First-principles data

TiN(111), with a full layer of F in the places of the next N, band of the symmetric Ti-F stretch of F bonded to three Ti (the higher in wavenumber of 2 such; one mode per cell), 0.9 nm² supercell by r2SCAN+rVV10 (remark: such values missed their lab check in r2SCAN+rVV10; an idealized termination) → harmonic wavenumber 518 cm-1
Mo(110)-(2×1)-O with O in threefold hollows at half-monolayer coverage, band of the symmetric Si-C stretch of CH3 bonded to Si (one mode per cell) at the reacting site after the step SiMe3(NMe2) → SiMe3* + NMe2*, 1.1 nm² supercell by rev-vdW-DF2 (remark: such values missed their lab check in r2SCAN+rVV10; the product may have lower forms) → harmonic wavenumber 606 cm-1
wurtzite GaN [P63mc], Mn on Ga's site next to S on N's site, charge 0, Cs symmetry, local vibrational mode: the 2nd highest of 3, in a phonon gap by RPBE at r2SCAN's lattice (remark: its lab check passed, but had no case like this) → harmonic wavenumber 403 cm-1
SiO₂ (amorphous, surface OH: 4.1 nm⁻²), band of the umbrella of CH3 bonded to Si (2 modes per cell) at the reacting site after the step O-H* + SiMe3(NEt2) → O-SiMe2(NEt2)* + CH4, 1.5 nm² supercell by GGA-PBEsol (remark: such values missed their lab check in r2SCAN+rVV10; one small patch, and a learned potential made the glass; the product may have lower forms) → harmonic wavenumber (intensity-weighted mean) 1221 cm-1
molybdenite (molybdenum disulphide) [P6₃/mmc, No. 194], S-site vacancy paired with substitutional N on the S site (VS–NS), 2H polytype, at the measured lattice, charge 0, Cs but nearly C3v symmetry, local vibrational mode: the 3rd highest of 3 by GGA-PBEsol (remark: may lie within the host's longitudinal optical band) → harmonic wavenumber 491 cm-1
4H-SiC [P63mc], Si on C's site next to Ti on Si's site, 4H polytype, charge +3, Cs symmetry, local vibrational mode: the 6th highest of 6, mostly of atoms other than the defect's Si, in a phonon gap by r²SCAN (remark: its lab check passed, but had no case like this; the ground state's spin is unsure) → harmonic wavenumber 647 cm-1
hydroxylated (1̄11)-oriented monoclinic HfO₂ surface with 2.3 × 10¹⁴ terminal and 2.3 × 10¹⁴ bridging OH per cm², band of the symmetric Al-C stretch of CH2 bonded to Al and C (mixed with the Hf-O stretch of OH bonded to Al and Hf; one mode per cell) at the reacting site after the step O-H* + AlEt3 → O-AlEt2* + C2H6, 1.3 nm² supercell by rev-vdW-DF2 (remark: such values missed their lab check in r2SCAN+rVV10; the product may have lower forms) → harmonic wavenumber 525 cm-1
clean AlN(101̄0) slab, band of the antisymmetric Al-N stretch of N bonded to three Al and Hf (mixed with the Hf-N stretch of N bonded to three Al and Hf; the highest in wavenumber of 3 such; one mode per cell) at the reacting site after the step Hf(NMe2)4 → Hf(NMe2)3* + NMe2*, 0.9 nm² supercell by rev-vdW-DF2 (remark: the product may have lower forms) → harmonic wavenumber 764 cm-1
bare iridium (111) substrate, band of the rock of CH3 bonded to C (mixed with the twist of CH2 bonded to C and Ir; twist of CH2 bonded to C and Zn; the highest in wavenumber of 3 such; 2 modes per cell) at the reacting site before the step ZnEt* → Zn* + Et* (earlier: ZnEt2 dissociates at its bond to Et), 1.0 nm² supercell by GGA-PBEsol (remark: such values missed their lab check in r2SCAN+rVV10) → harmonic wavenumber (intensity-weighted mean) 1178 cm-1
(2×1) Si(001) with H termination everywhere else, band of the Si-Cl stretch of Cl bonded to Si (one mode per cell) at the reacting site before the step Cl* + H* → HCl(g) (with both atoms from the first of two neighbouring top atoms that aren't dimerised (SiH-Cl and GeH-H); each site atom also has an outer H), 2.4 nm² supercell by rev-vdW-DF2 → harmonic wavenumber 508 cm-1
germanium-I, interstitial Li paired with B on a lattice site (Liᵢ–B_Ge), at the measured lattice, charge 0, C3v symmetry, local vibrational mode: the 3rd highest of 4, 2-fold degenerate by r²SCAN (remark: may depend on the cell's size and k-points) → harmonic wavenumber 388 cm-1, harmonic wavenumber (⁶Li in place of ⁷Li at the defect's Li) 415 cm-1
β-phase Si₃N₄ (0001) surface with areal densities of 6.0 NH₂/nm² and 6.0 NH/nm², band of the free N-H stretch of hydrogen-bonded NH2 bonded to Hf and Si (the higher in wavenumber of 2 such; one mode per cell) at the reacting site after the step N-HfCl(NH2)2* + NH3 → N-Hf(NH2)3* + HCl (earlier: HfCl4 binds at N-H and loses Cl as HCl, then NH3 replaces the grafted group's Cl with NH2, releasing HCl (twice)), 1.5 nm² supercell by rev-vdW-DF2 (remark: such values missed their lab check in r2SCAN+rVV10; the product may have lower forms) → harmonic wavenumber 3442 cm-1
amorphous InGaZnO4 with 6.9 OH per nm², band of the bend of OH bonded to Ga and In (the highest in wavenumber of 4 such; one mode per cell) at the reacting site before the step O-SiH2(NEt2)* + H2O → O-SiH2(OH)* + HNEt2 (earlier: SiH2(NEt2)2 binds at O-H and loses NEt2 as HNEt2), 1.2 nm² cell by rev-vdW-DF2 (remark: such values missed their lab check in r2SCAN+rVV10; one small patch, and a learned potential made the glass) → harmonic wavenumber 1140 cm-1
cubic yttria, substitutional Si on the Y site paired with substitutional Ge on the Y site (SiY–GeY), charge +2, C1 symmetry, local vibrational mode: the 3rd highest of 4 found about its light atoms by HSE06 at r2SCAN's lattice (remark: its lab check passed, but had no case like this) → harmonic wavenumber 767 cm-1
cubic indium(III) phosphide [F4̄3m, No. 216], P antisite on the In site paired with substitutional Be on the In site (PIn–BeIn), charge +1, Cs symmetry, local vibrational mode: the 9th highest of 14 found about its light atoms, mostly of atoms other than the defect's Be and P, in a phonon gap by r²SCAN (remark: its lab check passed, but had no case like this; further local modes may be missing; the cell may be too small) → harmonic wavenumber 252 cm-1
rutile SnO2 [P42/mnm], N on O's site next to Sb on Sn's site, charge 0, Cs symmetry, local vibrational mode: the only one by RPBE at r2SCAN's lattice (remark: its lab check passed, but had no case like this) → harmonic wavenumber 864 cm-1
pristine β-Ga₂O₃(010), band of the rock of CH3 bonded to N (mixed with the antisymmetric deformation of CH3 bonded to N; the highest in wavenumber of 3 such; one mode per cell) at the reacting site after the step SiMe3(NMe2) → SiMe3* + NMe2*, 1.4 nm² supercell by rev-vdW-DF2 (remark: such values missed their lab check in r2SCAN+rVV10; the product may have lower forms) → harmonic wavenumber 1205 cm-1